Relaxed structures from a DFT study of an adlayer of acac on Rh(100)

They can include metastable forms and reference structures, such as a clean host or a free molecule. Learned potentials proposed many of the starting structures, and made any amorphous part.

A slab (C40H56O16Rh125), relaxed in rev-vdW-DF2 with the first 75 atoms held:
237
Lattice="13.4753 0 0 0 13.4753 0 0 0 27.5" pbc="T T F"
Rh 0 0 6
Rh 2.695 0 6
Rh 5.39 0 6
Rh 8.085 0 6
Rh 10.78 0 6
Rh 0 2.695 6
Rh 2.695 2.695 6
Rh 5.39 2.695 6
Rh 8.085 2.695 6
Rh 10.78 2.695 6
Rh 0 5.39 6
Rh 2.695 5.39 6
Rh 5.39 5.39 6
Rh 8.085 5.39 6
Rh 10.78 5.39 6
Rh 0 8.085 6
Rh 2.695 8.085 6
Rh 5.39 8.085 6
Rh 8.085 8.085 6
Rh 10.78 8.085 6
Rh 0 10.78 6
Rh 2.695 10.78 6
Rh 5.39 10.78 6
Rh 8.085 10.78 6
Rh 10.78 10.78 6
Rh 1.348 1.348 7.906
Rh 4.043 1.348 7.906
Rh 6.738 1.348 7.906
Rh 9.433 1.348 7.906
Rh 12.128 1.348 7.906
Rh 1.348 4.043 7.906
Rh 4.043 4.043 7.906
Rh 6.738 4.043 7.906
Rh 9.433 4.043 7.906
Rh 12.128 4.043 7.906
Rh 1.348 6.738 7.906
Rh 4.043 6.738 7.906
Rh 6.738 6.738 7.906
Rh 9.433 6.738 7.906
Rh 12.128 6.738 7.906
Rh 1.348 9.433 7.906
Rh 4.043 9.433 7.906
Rh 6.738 9.433 7.906
Rh 9.433 9.433 7.906
Rh 12.128 9.433 7.906
Rh 1.348 12.128 7.906
Rh 4.043 12.128 7.906
Rh 6.738 12.128 7.906
Rh 9.433 12.128 7.906
Rh 12.128 12.128 7.906
Rh 0 0 9.811
Rh 2.695 0 9.811
Rh 5.39 0 9.811
Rh 8.085 0 9.811
Rh 10.78 0 9.811
Rh 0 2.695 9.811
Rh 2.695 2.695 9.811
Rh 5.39 2.695 9.811
Rh 8.085 2.695 9.811
Rh 10.78 2.695 9.811
Rh 0 5.39 9.811
Rh 2.695 5.39 9.811
Rh 5.39 5.39 9.811
Rh 8.085 5.39 9.811
Rh 10.78 5.39 9.811
Rh 0 8.085 9.811
Rh 2.695 8.085 9.811
Rh 5.39 8.085 9.811
Rh 8.085 8.085 9.811
Rh 10.78 8.085 9.811
Rh 0 10.78 9.811
Rh 2.695 10.78 9.811
Rh 5.39 10.78 9.811
Rh 8.085 10.78 9.811
Rh 10.78 10.78 9.811
Rh 9.431 1.323 11.698
Rh 12.103 1.324 11.736
Rh 1.349 1.367 11.718
Rh 4.042 1.366 11.743
Rh 9.446 4.04 11.701
Rh 1.341 4.058 11.732
Rh 1.346 6.742 11.729
Rh 6.696 6.745 11.725
Rh 9.444 6.731 11.703
Rh 12.132 6.724 11.725
Rh 1.334 9.44 11.709
Rh 4.016 9.447 11.738
Rh 6.74 9.438 11.711
Rh 9.444 9.427 11.704
Rh 1.337 12.143 11.713
Rh 4.038 12.132 11.72
Rh 6.755 12.129 11.717
Rh 9.454 12.114 11.71
Rh 12.15 12.111 11.738
Rh 6.728 1.347 11.76
Rh 6.727 4.041 11.752
Rh 4.064 4.053 11.757
Rh 12.131 4.055 11.762
Rh 4.051 6.754 11.756
Rh 12.111 9.432 11.789
Rh 2.69 0.022 13.508
Rh 2.697 5.409 13.524
Rh 8.089 5.404 13.548
Rh 8.08 8.075 13.495
Rh 5.415 10.778 13.549
Rh 8.074 0.01 13.554
Rh 10.861 2.629 13.567
Rh 0.008 2.676 13.604
Rh 2.677 2.68 13.618
Rh 5.427 2.681 13.642
Rh 8.058 2.704 13.561
Rh 0.025 5.386 13.634
Rh 0.003 8.094 13.612
Rh 2.685 8.075 13.576
Rh 5.39 8.1 13.618
Rh 10.77 8.085 13.594
Rh 2.733 10.835 13.611
Rh 8.071 10.751 13.564
Rh 13.431 10.772 13.6
Rh 5.359 13.443 13.619
Rh 13.473 13.473 13.588
Rh 10.755 0.004 13.653
Rh 10.794 5.239 13.732
Rh 5.376 5.406 13.695
Rh 10.773 10.693 13.7
O 9.493 2.884 15.096
O 10.329 6.782 15.198
H 4.416 10.825 15.21
O 1.351 11.013 15.239
C 10.583 12.067 15.409
C 9.865 4.152 15.469
C 8.724 5.094 15.507
C 9.04 6.484 15.518
O 8.56 10.698 15.52
O 8.545 13.421 15.501
O 4.924 2.349 15.553
O 2.426 3.399 15.645
O 2.545 8.419 15.605
O 5.559 13.112 15.645
O 0.093 0.159 15.668
C 0.199 2.566 15.685
O 5.821 5.247 15.692
O 13.245 5.709 15.745
C 0.152 8.065 15.703
O 5.454 8.422 15.669
C 5.471 10.772 15.709
C 9.868 10.787 15.686
C 9.833 13.322 15.692
H 11.562 12.11 15.884
H 7.813 4.753 16.014
H 3.332 5.553 15.967
H 8.338 8.485 16.01
H 12.729 3.002 16.061
H 13.015 8.895 16.09
H 7.396 2.591 16.197
C 1.333 3.362 16.242
C 0.243 1.211 16.318
C 13.072 6.82 16.297
C 1.523 8.276 16.3
C 5.619 9.487 16.34
H 12.787 10.705 16.337
C 5.867 12.041 16.261
H 7.239 7.136 16.442
C 8.284 7.447 16.372
H 10.723 8.963 16.518
C 1.317 11.277 16.534
H 11.672 4.693 16.56
H 3.312 11.92 16.583
C 10.743 4.143 16.711
H 3.876 7.086 16.671
H 11.398 0.877 16.77
C 5.415 2.194 16.751
C 5.266 5.525 16.843
C 3.862 6.001 16.826
C 10.346 0.602 16.894
C 10.356 9.943 16.855
H 10.966 3.105 16.978
H 9.73 1.485 17.094
C 6.745 2.392 17.053
C 13.439 11.06 17.14
H 3.5 1.386 17.157
C 2.442 11.702 17.203
H 11.257 6.749 17.401
H 8.714 7.414 17.395
H 11.134 10.445 17.436
H 1.482 5.107 17.455
H 9.501 9.767 17.523
H 13.007 11.989 17.528
C 6.634 12.228 17.534
C 1.223 4.051 17.577
H 10.185 4.563 17.562
C 12.329 6.881 17.607
H 7.482 11.533 17.573
H 7.007 13.259 17.555
C 4.344 1.787 17.735
C 0.431 1.099 17.806
H 7.097 5.16 17.836
H 3.343 5.768 17.755
C 1.731 8.265 17.793
C 5.867 9.293 17.809
H 10.275 13.412 17.777
H 0.217 3.972 18.001
C 6.053 5.444 17.985
H 2.683 8.751 18.039
H 13.437 10.337 17.963
H 1.495 1.247 18.059
H 1.776 7.22 18.143
H 12.461 7.844 18.113
H 5.677 8.244 18.07
H 6.917 9.512 18.057
H 0.143 0.108 18.161
H 13.321 1.858 18.342
C 7.404 2.47 18.332
H 4.005 2.663 18.314
H 1.956 3.615 18.274
H 12.633 6.065 18.276
H 0.913 8.741 18.34
H 4.681 1.016 18.436
O 8.62 2.759 18.371
H 5.244 9.97 18.412
H 5.97 12.056 18.393
C 2.681 11.848 18.621
O 3.814 12.179 19.02
C 5.798 5.788 19.367
H 3.981 6.993 19.523
H 0.664 12.057 19.501
C 6.688 2.248 19.651
H 5.785 2.867 19.736
H 3.7 5.245 19.706
C 1.628 11.568 19.686
H 6.381 1.196 19.764
H 1.434 10.486 19.763
C 4.405 6.062 19.929
O 6.755 5.865 20.155
H 7.379 2.512 20.459
H 2.029 11.91 20.648
H 4.5 6.166 21.016

A slab (C40H56O16Rh125), relaxed in rev-vdW-DF2 with the first 75 atoms held:
237
Lattice="13.4753 0 0 0 13.4753 0 0 0 27.5" pbc="T T F"
Rh 0 0 6
Rh 2.695 0 6
Rh 5.39 0 6
Rh 8.085 0 6
Rh 10.78 0 6
Rh 0 2.695 6
Rh 2.695 2.695 6
Rh 5.39 2.695 6
Rh 8.085 2.695 6
Rh 10.78 2.695 6
Rh 0 5.39 6
Rh 2.695 5.39 6
Rh 5.39 5.39 6
Rh 8.085 5.39 6
Rh 10.78 5.39 6
Rh 0 8.085 6
Rh 2.695 8.085 6
Rh 5.39 8.085 6
Rh 8.085 8.085 6
Rh 10.78 8.085 6
Rh 0 10.78 6
Rh 2.695 10.78 6
Rh 5.39 10.78 6
Rh 8.085 10.78 6
Rh 10.78 10.78 6
Rh 1.348 1.348 7.906
Rh 4.043 1.348 7.906
Rh 6.738 1.348 7.906
Rh 9.433 1.348 7.906
Rh 12.128 1.348 7.906
Rh 1.348 4.043 7.906
Rh 4.043 4.043 7.906
Rh 6.738 4.043 7.906
Rh 9.433 4.043 7.906
Rh 12.128 4.043 7.906
Rh 1.348 6.738 7.906
Rh 4.043 6.738 7.906
Rh 6.738 6.738 7.906
Rh 9.433 6.738 7.906
Rh 12.128 6.738 7.906
Rh 1.348 9.433 7.906
Rh 4.043 9.433 7.906
Rh 6.738 9.433 7.906
Rh 9.433 9.433 7.906
Rh 12.128 9.433 7.906
Rh 1.348 12.128 7.906
Rh 4.043 12.128 7.906
Rh 6.738 12.128 7.906
Rh 9.433 12.128 7.906
Rh 12.128 12.128 7.906
Rh 0 0 9.811
Rh 2.695 0 9.811
Rh 5.39 0 9.811
Rh 8.085 0 9.811
Rh 10.78 0 9.811
Rh 0 2.695 9.811
Rh 2.695 2.695 9.811
Rh 5.39 2.695 9.811
Rh 8.085 2.695 9.811
Rh 10.78 2.695 9.811
Rh 0 5.39 9.811
Rh 2.695 5.39 9.811
Rh 5.39 5.39 9.811
Rh 8.085 5.39 9.811
Rh 10.78 5.39 9.811
Rh 0 8.085 9.811
Rh 2.695 8.085 9.811
Rh 5.39 8.085 9.811
Rh 8.085 8.085 9.811
Rh 10.78 8.085 9.811
Rh 0 10.78 9.811
Rh 2.695 10.78 9.811
Rh 5.39 10.78 9.811
Rh 8.085 10.78 9.811
Rh 10.78 10.78 9.811
Rh 9.428 1.349 11.738
Rh 12.139 1.31 11.718
Rh 4.025 1.399 11.719
Rh 6.751 1.384 11.692
Rh 1.375 4.043 11.749
Rh 9.419 4.022 11.739
Rh 12.137 4.026 11.695
Rh 6.747 4.085 11.748
Rh 1.326 6.715 11.721
Rh 4.068 6.727 11.709
Rh 6.766 6.749 11.728
Rh 9.451 6.706 11.704
Rh 12.151 6.731 11.704
Rh 4.092 9.45 11.745
Rh 6.746 9.412 11.716
Rh 12.123 9.429 11.721
Rh 1.314 9.465 11.727
Rh 9.401 9.456 11.713
Rh 1.333 12.149 11.728
Rh 3.986 12.087 11.74
Rh 6.704 12.087 11.711
Rh 9.435 12.14 11.694
Rh 1.379 1.356 11.789
Rh 4.044 4.075 11.781
Rh 12.134 12.087 11.784
Rh 5.369 0.038 13.412
Rh 10.809 5.353 13.527
Rh 10.84 8.046 13.518
Rh 2.718 8.065 13.461
Rh 8.087 10.799 13.546
Rh 2.736 0.001 13.64
Rh 13.456 0.058 13.599
Rh 5.378 2.702 13.586
Rh 8.122 2.692 13.608
Rh 10.76 2.672 13.561
Rh 13.46 2.741 13.571
Rh 2.675 5.42 13.625
Rh 5.378 5.402 13.617
Rh 8.108 5.419 13.625
Rh 5.39 8.05 13.606
Rh 0.059 8.134 13.637
Rh 8.147 8.111 13.611
Rh 2.667 10.747 13.572
Rh 10.724 10.724 13.58
Rh 8.002 13.459 13.591
Rh 10.75 13.454 13.574
Rh 2.665 2.696 13.693
Rh 13.426 5.391 13.693
Rh 5.344 10.776 13.734
Rh 13.291 10.901 13.874
H 6.581 8.147 15.027
O 1.323 10.242 15.134
O 6.898 11.387 15.141
O 6.947 2.847 15.341
H 10.687 7.826 15.276
O 11.253 4.962 15.44
C 9.504 7.984 15.401
C 1.058 8.885 15.361
C 7.022 12.748 15.391
C 5.711 13.461 15.407
C 13.098 3.292 15.54
C 2.386 8.203 15.468
O 10.992 2.227 15.567
O 3.364 3.042 15.645
C 12.574 4.755 15.608
O 10.02 10.296 15.611
O 10.812 13.14 15.636
O 0.507 13.459 15.64
O 5.672 5.577 15.656
O 2.426 5.83 15.707
O 8.477 5.83 15.673
O 3.376 12.98 15.695
H 5.858 1.026 15.751
C 5.644 7.927 15.782
O 4.823 10.138 15.828
C 12.616 11.523 15.831
H 3.086 8.94 15.877
C 9.353 9.285 16.014
H 0.579 3.264 16.074
H 9.207 3.605 16.077
C 12.078 2.445 16.152
C 9.111 6.78 16.183
C 2.439 6.958 16.245
H 12.514 8.825 16.238
C 4.532 12.964 16.163
C 11.425 12.289 16.298
C 0.26 12.393 16.259
C 5.775 6.616 16.379
H 12.635 10.621 16.438
H 8.818 12.292 16.422
H 8.421 0.549 16.461
H 1.801 1.284 16.499
C 0.086 8.633 16.506
C 5.176 9.091 16.464
C 8.004 13.012 16.51
C 7.284 2.861 16.619
H 0.163 7.589 16.788
H 7.646 10.24 16.818
C 2.979 3.017 16.891
C 8.699 3.185 16.948
C 13.007 5.34 16.941
H 0.618 5.316 17.057
H 12.593 6.341 17.075
H 1.911 11.443 17.146
C 8.412 9.524 17.159
H 9.222 2.275 17.276
H 5.326 2.418 17.306
H 4.107 4.716 17.274
C 2.191 1.834 17.357
H 0.364 9.232 17.394
H 7.923 8.607 17.502
C 1.054 12.047 17.485
H 7.516 12.897 17.497
H 12.941 1.158 17.622
C 12.189 1.957 17.57
C 6.364 2.554 17.604
H 10.339 5.789 17.568
C 9.605 6.609 17.597
C 4.747 12.621 17.607
H 12.569 4.721 17.746
C 2.46 7.074 17.743
H 5.551 11.88 17.694
H 8.746 3.866 17.807
C 3.433 4.008 17.75
H 6.726 5.407 17.82
C 6.125 6.328 17.815
C 11.081 12.128 17.762
H 2.856 1.161 17.925
H 11.22 1.58 17.918
H 1.375 2.116 18.029
H 10.092 7.512 17.986
C 4.98 9.186 17.963
H 8.952 9.989 17.999
H 10.995 11.061 18.014
H 10.154 12.652 18.015
H 1.442 12.948 17.974
H 5.089 0.053 18.131
H 2.377 8.119 18.059
H 3.834 12.24 18.077
H 12.533 2.759 18.24
H 1.637 6.499 18.19
H 3.365 6.629 18.177
H 4.139 9.861 18.17
H 0.467 11.447 18.193
H 8.799 6.296 18.273
H 6.678 7.145 18.291
H 5.246 6.095 18.447
H 5.881 9.633 18.416
H 11.892 12.54 18.383
H 4.803 8.23 18.457
C 6.702 2.395 19.003
C 3.213 4.229 19.151
H 4.627 1.799 19.447
O 7.847 2.483 19.479
H 1.203 3.544 19.617
O 3.805 5.175 19.728
C 5.559 2.073 19.958
H 2.459 2.354 20.012
C 2.232 3.429 19.996
H 5.872 1.264 20.634
H 5.358 2.963 20.574
H 2.276 3.82 21.019

A slab (C40H56O16Rh125), relaxed in rev-vdW-DF2 with the first 75 atoms held:
237
Lattice="13.4753 0 0 0 13.4753 0 0 0 27.5" pbc="T T F"
Rh 0 0 6
Rh 2.695 0 6
Rh 5.39 0 6
Rh 8.085 0 6
Rh 10.78 0 6
Rh 0 2.695 6
Rh 2.695 2.695 6
Rh 5.39 2.695 6
Rh 8.085 2.695 6
Rh 10.78 2.695 6
Rh 0 5.39 6
Rh 2.695 5.39 6
Rh 5.39 5.39 6
Rh 8.085 5.39 6
Rh 10.78 5.39 6
Rh 0 8.085 6
Rh 2.695 8.085 6
Rh 5.39 8.085 6
Rh 8.085 8.085 6
Rh 10.78 8.085 6
Rh 0 10.78 6
Rh 2.695 10.78 6
Rh 5.39 10.78 6
Rh 8.085 10.78 6
Rh 10.78 10.78 6
Rh 1.348 1.348 7.906
Rh 4.043 1.348 7.906
Rh 6.738 1.348 7.906
Rh 9.433 1.348 7.906
Rh 12.128 1.348 7.906
Rh 1.348 4.043 7.906
Rh 4.043 4.043 7.906
Rh 6.738 4.043 7.906
Rh 9.433 4.043 7.906
Rh 12.128 4.043 7.906
Rh 1.348 6.738 7.906
Rh 4.043 6.738 7.906
Rh 6.738 6.738 7.906
Rh 9.433 6.738 7.906
Rh 12.128 6.738 7.906
Rh 1.348 9.433 7.906
Rh 4.043 9.433 7.906
Rh 6.738 9.433 7.906
Rh 9.433 9.433 7.906
Rh 12.128 9.433 7.906
Rh 1.348 12.128 7.906
Rh 4.043 12.128 7.906
Rh 6.738 12.128 7.906
Rh 9.433 12.128 7.906
Rh 12.128 12.128 7.906
Rh 0 0 9.811
Rh 2.695 0 9.811
Rh 5.39 0 9.811
Rh 8.085 0 9.811
Rh 10.78 0 9.811
Rh 0 2.695 9.811
Rh 2.695 2.695 9.811
Rh 5.39 2.695 9.811
Rh 8.085 2.695 9.811
Rh 10.78 2.695 9.811
Rh 0 5.39 9.811
Rh 2.695 5.39 9.811
Rh 5.39 5.39 9.811
Rh 8.085 5.39 9.811
Rh 10.78 5.39 9.811
Rh 0 8.085 9.811
Rh 2.695 8.085 9.811
Rh 5.39 8.085 9.811
Rh 8.085 8.085 9.811
Rh 10.78 8.085 9.811
Rh 0 10.78 9.811
Rh 2.695 10.78 9.811
Rh 5.39 10.78 9.811
Rh 8.085 10.78 9.811
Rh 10.78 10.78 9.811
Rh 12.131 1.324 11.736
Rh 4.013 1.381 11.706
Rh 6.751 1.414 11.726
Rh 1.374 4.015 11.712
Rh 12.127 4.029 11.717
Rh 4.054 4.073 11.746
Rh 1.333 6.739 11.663
Rh 4.088 6.732 11.693
Rh 6.772 6.742 11.723
Rh 9.448 6.695 11.712
Rh 12.128 6.738 11.681
Rh 6.747 9.416 11.699
Rh 12.142 9.413 11.749
Rh 1.301 9.474 11.746
Rh 4.082 9.467 11.718
Rh 9.416 9.45 11.709
Rh 3.983 12.101 11.738
Rh 6.707 12.097 11.704
Rh 9.45 12.138 11.698
Rh 1.335 12.162 11.739
Rh 1.351 1.367 11.796
Rh 9.431 1.351 11.752
Rh 9.407 4.013 11.764
Rh 6.746 4.073 11.797
Rh 12.152 12.083 11.808
Rh 5.385 0.052 13.422
Rh 2.728 8.086 13.406
Rh 0.022 5.362 13.475
Rh 10.826 8.041 13.523
Rh 8.11 10.777 13.514
Rh 2.74 0.015 13.641
Rh 13.461 0.078 13.616
Rh 2.613 2.716 13.637
Rh 5.398 2.724 13.6
Rh 10.741 2.677 13.597
Rh 5.383 5.428 13.624
Rh 10.794 5.354 13.555
Rh 2.647 5.489 13.592
Rh 5.391 8.076 13.566
Rh 8.132 8.111 13.595
Rh 10.753 10.719 13.593
Rh 2.667 10.756 13.58
Rh 8.015 13.432 13.58
Rh 10.764 13.454 13.585
Rh 8.069 2.697 13.727
Rh 13.428 2.792 13.693
Rh 8.111 5.409 13.663
Rh 5.324 10.806 13.699
Rh 0.009 8.149 13.762
Rh 13.371 10.885 13.915
H 6.455 8.34 15.089
O 6.835 11.306 15.071
O 0.419 6.391 15.168
O 1.44 10.153 15.233
O 3.962 2.764 15.272
H 10.579 7.798 15.286
C 1.796 6.455 15.372
C 2.215 7.867 15.365
C 9.412 8.01 15.41
C 7.056 12.651 15.351
C 5.808 13.47 15.417
C 1.08 8.84 15.46
O 10.869 2.216 15.611
O 11.358 5.23 15.578
O 10.05 10.283 15.632
O 10.898 13.111 15.647
O 0.544 0.07 15.663
C 12.958 3.367 15.725
O 5.573 5.748 15.671
O 8.347 5.889 15.708
O 4.57 10.286 15.693
O 3.442 13.098 15.707
H 6.084 1.013 15.77
O 7.671 2.392 15.784
C 5.494 8.106 15.757
C 12.732 11.537 15.857
H 3.094 8.097 15.969
C 9.304 9.32 16.011
C 11.944 2.399 16.227
C 12.301 4.652 16.168
C 8.946 6.862 16.218
H 8.897 12.017 16.168
C 4.597 13.05 16.176
H 1.953 1.794 16.259
H 0.397 3.248 16.317
H 9.514 4.086 16.338
C 11.506 12.252 16.305
C 0.341 12.46 16.268
H 8.6 0.277 16.402
H 1.883 4.556 16.37
H 3.396 5.464 16.437
C 5.559 6.804 16.376
C 4.856 9.239 16.357
C 8.136 12.765 16.39
C 2.305 5.56 16.476
H 12.795 10.64 16.469
C 3.859 2.705 16.593
H 12.637 8.774 16.582
C 0.244 8.649 16.74
H 7.539 10.275 16.702
H 5.743 3.581 16.85
C 8.182 2.549 16.98
C 2.565 2.134 17.103
H 0.397 7.638 17.128
C 8.309 9.6 17.107
H 1.972 11.481 17.148
C 9.148 3.64 17.261
C 4.887 3.165 17.384
H 7.729 12.569 17.401
H 2.028 5.966 17.471
H 7.81 8.697 17.469
H 0.591 9.358 17.51
C 1.157 12.143 17.483
H 13.013 1.131 17.569
C 12.123 1.776 17.579
C 12.589 5.128 17.57
H 12.457 6.215 17.628
C 4.786 12.727 17.633
H 2.007 2.867 17.705
C 9.322 6.792 17.68
C 11.112 12.027 17.748
H 6.896 1.105 17.84
H 2.752 1.271 17.754
H 10.043 5.974 17.793
C 4.357 9.273 17.788
H 5.604 12.004 17.762
H 11.228 1.217 17.869
H 9.947 3.282 17.919
H 8.593 4.381 17.852
H 0.115 4.849 17.914
C 5.651 6.564 17.857
H 3.624 10.082 17.876
H 8.801 10.116 17.945
H 1.594 13.055 17.906
C 7.732 1.771 18.039
H 6.246 5.658 18.043
H 9.793 7.717 18.031
H 11.04 10.95 17.952
H 10.164 12.523 17.982
H 3.886 8.333 18.101
H 3.868 12.338 18.085
H 5.085 0.178 18.153
H 0.569 11.607 18.241
H 12.308 2.551 18.338
H 11.856 4.666 18.255
H 4.658 6.342 18.282
H 8.461 6.546 18.316
H 6.072 7.415 18.405
H 11.89 12.432 18.416
H 5.187 9.475 18.486
C 4.958 3.289 18.826
O 5.909 3.9 19.347
C 8.264 1.744 19.378
H 3.74 1.636 19.605
H 2.933 3.212 19.64
O 9.288 2.328 19.781
C 3.906 2.712 19.766
H 6.96 0.048 19.907
C 7.478 0.898 20.377
H 6.715 1.545 20.842
H 4.253 2.873 20.794
H 8.149 0.539 21.167

A slab (C45H63O18Rh125), relaxed in rev-vdW-DF2 with the first 75 atoms held:
251
Lattice="13.4753 0 0 0 13.4753 0 0 0 27.5" pbc="T T F"
Rh 0 0 6
Rh 2.695 0 6
Rh 5.39 0 6
Rh 8.085 0 6
Rh 10.78 0 6
Rh 0 2.695 6
Rh 2.695 2.695 6
Rh 5.39 2.695 6
Rh 8.085 2.695 6
Rh 10.78 2.695 6
Rh 0 5.39 6
Rh 2.695 5.39 6
Rh 5.39 5.39 6
Rh 8.085 5.39 6
Rh 10.78 5.39 6
Rh 0 8.085 6
Rh 2.695 8.085 6
Rh 5.39 8.085 6
Rh 8.085 8.085 6
Rh 10.78 8.085 6
Rh 0 10.78 6
Rh 2.695 10.78 6
Rh 5.39 10.78 6
Rh 8.085 10.78 6
Rh 10.78 10.78 6
Rh 1.348 1.348 7.906
Rh 4.043 1.348 7.906
Rh 6.738 1.348 7.906
Rh 9.433 1.348 7.906
Rh 12.128 1.348 7.906
Rh 1.348 4.043 7.906
Rh 4.043 4.043 7.906
Rh 6.738 4.043 7.906
Rh 9.433 4.043 7.906
Rh 12.128 4.043 7.906
Rh 1.348 6.738 7.906
Rh 4.043 6.738 7.906
Rh 6.738 6.738 7.906
Rh 9.433 6.738 7.906
Rh 12.128 6.738 7.906
Rh 1.348 9.433 7.906
Rh 4.043 9.433 7.906
Rh 6.738 9.433 7.906
Rh 9.433 9.433 7.906
Rh 12.128 9.433 7.906
Rh 1.348 12.128 7.906
Rh 4.043 12.128 7.906
Rh 6.738 12.128 7.906
Rh 9.433 12.128 7.906
Rh 12.128 12.128 7.906
Rh 0 0 9.811
Rh 2.695 0 9.811
Rh 5.39 0 9.811
Rh 8.085 0 9.811
Rh 10.78 0 9.811
Rh 0 2.695 9.811
Rh 2.695 2.695 9.811
Rh 5.39 2.695 9.811
Rh 8.085 2.695 9.811
Rh 10.78 2.695 9.811
Rh 0 5.39 9.811
Rh 2.695 5.39 9.811
Rh 5.39 5.39 9.811
Rh 8.085 5.39 9.811
Rh 10.78 5.39 9.811
Rh 0 8.085 9.811
Rh 2.695 8.085 9.811
Rh 5.39 8.085 9.811
Rh 8.085 8.085 9.811
Rh 10.78 8.085 9.811
Rh 0 10.78 9.811
Rh 2.695 10.78 9.811
Rh 5.39 10.78 9.811
Rh 8.085 10.78 9.811
Rh 10.78 10.78 9.811
Rh 6.744 1.303 11.728
Rh 1.346 1.354 11.707
Rh 12.109 1.392 11.736
Rh 1.358 4.045 11.702
Rh 4.055 3.975 11.743
Rh 6.734 4.037 11.691
Rh 9.407 4.032 11.738
Rh 12.138 4.055 11.721
Rh 4.049 6.747 11.697
Rh 9.48 6.743 11.727
Rh 12.142 6.708 11.742
Rh 1.327 6.76 11.705
Rh 6.779 6.798 11.736
Rh 1.308 9.428 11.745
Rh 4.021 9.436 11.73
Rh 6.713 9.44 11.747
Rh 12.128 9.428 11.706
Rh 1.356 12.097 11.71
Rh 4.039 12.117 11.733
Rh 12.122 12.135 11.695
Rh 9.439 12.151 11.718
Rh 4.068 1.326 11.754
Rh 9.444 1.358 11.757
Rh 9.41 9.418 11.783
Rh 6.713 12.107 11.758
Rh 0.023 0.035 13.5
Rh 8.127 5.337 13.531
Rh 5.474 5.383 13.546
Rh 2.751 5.516 13.472
Rh 10.771 10.681 13.542
Rh 2.669 13.422 13.516
Rh 10.792 0.016 13.636
Rh 2.698 2.596 13.623
Rh 5.382 2.677 13.578
Rh 8.119 2.701 13.601
Rh 10.782 2.733 13.624
Rh 13.463 2.728 13.585
Rh 10.803 5.436 13.602
Rh 0.005 8.063 13.61
Rh 2.702 8.098 13.567
Rh 5.318 8.077 13.635
Rh 10.768 8.068 13.587
Rh 5.336 10.757 13.628
Rh 8.095 10.814 13.597
Rh 13.441 10.881 13.633
Rh 8.069 13.474 13.571
Rh 0.157 5.359 13.705
Rh 8.039 8.173 13.744
Rh 2.646 10.766 13.667
Rh 5.335 13.438 13.682
O 2.613 4.186 14.943
O 7.579 6.608 15.053
O 11.2 11.926 15.087
O 6.621 2.428 15.244
O 10.689 4.248 15.29
C 6.337 6.089 15.346
O 12.142 8.138 15.321
C 1.354 4.545 15.436
C 12.565 11.906 15.353
O 11.096 1.029 15.535
H 4.256 6.491 15.544
C 5.195 7.073 15.51
H 7.132 11.162 15.497
C 13.142 13.295 15.512
O 2.162 1.691 15.646
C 0.439 3.328 15.562
O 2.111 8.164 15.578
O 8.512 13.411 15.574
O 5.095 10.473 15.714
C 8.228 11.081 15.738
O 5.754 13.142 15.694
O 8.67 8.766 15.798
C 2.664 10.479 15.77
H 4.241 1.748 16.012
H 3.234 13.125 16.008
C 12.148 0.688 16.144
H 4.34 3.483 16.145
H 13.025 3.6 16.149
H 9.956 6.496 16.087
H 0.608 13.249 16.073
H 12.807 5.821 16.172
C 1.325 2.376 16.274
H 7.302 4.4 16.266
C 2.049 9.212 16.263
H 12.837 9.983 16.266
H 2.139 11.315 16.267
C 8.681 12.361 16.257
C 8.499 9.817 16.445
C 4.048 10.472 16.394
C 6.171 2.384 16.495
C 10.092 4.395 16.483
C 6.522 5.13 16.485
H 1.577 6.434 16.515
C 12.9 11.037 16.53
C 4.701 2.549 16.599
C 12.049 7.716 16.577
H 5.587 4.629 16.718
C 1.659 5.361 16.69
H 10.191 2.34 16.781
C 5.16 13.018 16.834
C 9.7 5.779 16.875
C 5.374 7.645 16.894
H 10.859 9.432 16.882
H 0.412 11.303 16.906
H 2.699 5.133 16.963
H 8.626 5.852 17.037
C 12.52 6.498 16.981
C 3.779 13.065 16.959
O 6.28 8.388 17.227
C 9.939 3.282 17.264
H 12.189 11.251 17.35
H 7.975 1.742 17.366
H 6.823 5.697 17.384
H 1.022 5.067 17.523
H 0.448 8.597 17.515
C 11.292 8.635 17.485
C 12.278 1.017 17.594
C 6.977 2.127 17.57
H 4.338 2.453 17.625
C 1.43 9.068 17.63
H 10.321 12.065 17.598
C 9.348 12.579 17.583
H 9.504 0.176 17.74
H 12.361 2.105 17.74
H 3.415 7.101 17.69
H 6.538 11.68 17.657
C 1.452 2.466 17.773
H 10.18 6.065 17.814
C 4.146 10.223 17.876
C 6.091 12.639 17.948
H 13.13 0.499 18.046
H 2.403 2.981 17.981
H 4.682 5.947 18.032
C 4.474 7.023 17.96
H 10.49 8.087 17.99
C 8.516 9.71 17.953
O 1.742 12.684 18
H 11.35 0.766 18.128
H 3.932 9.172 18.071
C 2.955 13.009 18.121
H 6.894 13.368 18.053
H 1.515 1.467 18.213
H 0.641 3.038 18.233
H 2.021 8.36 18.23
H 8.456 8.654 18.228
H 1.348 10.015 18.171
C 12.488 5.922 18.31
H 11.923 9.09 18.262
H 5.151 10.41 18.251
H 7.645 10.227 18.377
H 9.413 10.161 18.391
H 3.396 10.795 18.428
H 8.753 12.206 18.423
O 12.599 4.689 18.451
C 9.684 3.162 18.689
H 5.385 4.032 18.802
H 4.676 7.476 18.94
H 5.61 12.525 18.92
C 6.588 2.176 18.979
H 8.399 4.891 19.081
O 9.878 2.064 19.233
H 4.315 0.523 19.549
C 5.63 3.241 19.518
H 13.008 7.67 19.526
C 3.433 13.349 19.521
C 9.209 4.315 19.552
C 12.388 6.763 19.573
H 10.046 5.003 19.749
O 7.09 1.401 19.8
H 11.354 7.088 19.767
H 4.698 2.776 19.876
H 2.598 0.352 20.052
H 3.672 12.427 20.079
H 6.116 3.687 20.397
H 12.71 6.137 20.414
H 8.869 3.9 20.509
